Computed values

Crystal, Space group, System, Theory, Remark, Result
HfSiO₄, I4₁/amd, "Y_Hf-Si_Hf complex, charge 0, spin 1/2, about Cs symmetry, nucleus: O with 1 Si at 1.70 Å and 1 Y at 2.50 Å, with the most spin", HSE, "a lower, rearranged state exists", a_iso(¹⁷O) -44.4 MHz; uniaxial hyperfine constant b of the oxygen-17 nucleus (A∥ = a + 2b) -129 MHz; ¹⁷O nuclear quadrupole coupling e²Qq/h -14.7 MHz; quadrupole asymmetry parameter 0.46; local spin population from Voronoi analysis 0.875 electrons; local s-channel spin population (PAW-sphere projection) 0.012 electrons
4H-SiC(112̄0) (rest of the surface covered with H), -, "reaction GeH4(g) → GeH3* + H* (dissociative adsorption; GeH3 goes to the C atom and H to the Si atom) at two bonded surface atoms (bare Si and bare C), periodic cell with a 1.07 nm² cross section", r2SCAN+rVV10, -, saddle-point distance R(Ge···C) of the bond formed in the reaction 2.76 Å; saddle-point distance R(H···Si) of the bond formed in the reaction 1.66 Å; saddle-point distance R(Ge···H) of the bond broken in the reaction 1.74 Å; lower bound on the imaginary barrier frequency ω‡ 203 1/cm